Computed values

Q: What does r2SCAN+rVV10 give for EtSH adsorbed on Cu(100), with half a layer of Cl in fourfold hollows (c(2×2)) (molecular adsorption, coverage 0.99 nm⁻²)?
A: The nearest nonbonded approach of adsorbate S to surface Cl is 3.58 angstrom.